| compound | space group | case | theory | remark | result | experimental value |
|---|---|---|---|---|---|---|
| Ti4CrGe3 | No. 162 | - | r²SCAN | - | B0 130 GPa | - |
| Zr5Ga3C | No. 193 | (21-32) surface | r²SCAN | - | specific surface energy 2.0 J/m² | - |
| Sc2Se3 | No. 70 | - | r2SCANh | - | calculated band gap 1.5 eV | band gap = 2.13 eV |
| ordered In0.5Ga0.5AlO3 | No. 8 | - | r2SCAN+rVV10 | - | E_f -2.6 eV atom⁻¹ | - |
| LiSc2GaO | No. 123 | - | r²SCAN | - | mean atomic volume 15 Å³/atom | - |
| CaMgF4 | C2/c | - | DD-r2SCANH | - | lowest direct band-to-band transition energy minus band gap in DD-r2SCANH 0.03 eV | - |
| Pt2Al3 | P-3m1 | (01-11) surface | RPBE | on (01−11), next to Pt | RPBE energy barrier for dissociative chemisorption of H2(g) 0.54 eV; RPBE energy of the H2 dissociation transition state relative to the gas-phase molecule and clean surface 0.54 eV; dissociative chemisorption energy of H2 with fragments on neighbouring sites at the RPBE level 0.24 eV | - |
| K3MnCrO8 | R3m | - | HSE06 | - | calculated minimum direct band gap 2.10 eV | - |
| In2S5 | No. 12 | - | r2SCAN+rVV10 | - | mean atomic volume 24 Å³/atom | - |
| Cu2MgSnTe4 | No. 121 | - | a search for surface states (r2SCAN) | a narrow gap among heavy atoms, without spin-orbit coupling | calculated intrusion of empty surface bands into the bulk gap 0.00 eV; calculated band gap narrowing due to occupied surface states 0.00 eV; calculated portion of the bandgap spanned by surface states 0.00 eV | - |
| Bi5Se5S2 | No. 12 | - | r2SCAN+rVV10 | - | E_f -0.4 eV atom⁻¹ | - |
| Mg4TiN4 | No. 2 | - | r²SCAN | - | mean atomic volume 12 Å³/atom | - |